{"compound": "CuIr5", "space_group": "P4/mmm, tetragonal", "method": "PBEsol", "mean density of states in a window of roughly ±0.2 eV centred on EF [states/eV per atom]": 0.925, "Hill-averaged shear modulus GH [GPa]": 184.3, "isotropic Young's modulus in the Voigt–Reuss–Hill (VRH) scheme [GPa]": 465.7, "second-order elastic constant C11 [GPa]": 630.7, "second-order elastic constant C12 [GPa]": 174.8, "second-order elastic constant C13 [GPa]": 231.5}
{"compound": "Mo2VTiO6", "space_group": "R3, rhombohedral", "system": "+3.6% isotropic strain within the (0001) plane", "method": "r²SCAN+D3(BJ)-ATM", "remark": "doubtful: the cells may be in different spin or electronic states, so their differences needn't come from the stated change", "mean density of states in a window of roughly ±0.2 eV centred on EF [states/eV per atom]": 0.426, "spin polarization P close to the Fermi level [%]": 73.69, "maximum local spin moment [μB]": 1.491, "energy relative to the unstrained structure [meV atom⁻¹]": 54.73, "average of the two in-plane principal stresses (tension taken as positive) [GPa]": 3.519}
{"compound": "PdPtCuTa", "space_group": "I-4m2, tetragonal", "method": "HSE06", "mean density of states in a window of roughly ±0.2 eV centred on EF [states/eV per atom]": 0.759, "average electron speed at the Fermi level [10⁵ m/s]": 2.788}
{"compound": "MnAl (manganese aluminum)", "space_group": "P4/mmm, tetragonal", "system": "at a pressure of 5 GPa", "method": "PBEsol+SOC", "mean density of states in a window of roughly ±0.2 eV centred on EF [states/eV per atom]": 0.987, "maximum local spin moment [μB]": 1.782, "max. abs. orbital moment on a single atom [μB]": 0.033, "measured": "MnAl (τ, P4/mmm) at ambient pressure: ordered moment = 1.94 μB (for Mn)"}
{"compound": "TiMoCN", "space_group": "R-3m", "system": "on the lattice of TiNbCN", "method": "AM05", "mean density of states in a window of roughly ±0.2 eV centred on EF [states/eV per atom]": 0.556}
{"compound": "Al4Pd5Zn", "space_group": "P4/mmm, tetragonal", "method": "PBEsol", "mean density of states in a window of roughly ±0.2 eV centred on EF [states/eV per atom]": 0.330}
{"compound": "Al2Cu3Ag2", "space_group": "C2/m, monoclinic", "system": "uniaxially strained by -1% along [001]", "method": "optB88-vdW", "mean density of states in a window of roughly ±0.2 eV centred on EF [states/eV per atom]": 0.259}
{"compound": "GaZnHf4", "space_group": "I422, tetragonal", "method": "HSE06", "mean density of states in a window of roughly ±0.2 eV centred on EF [states/eV per atom]": 0.603}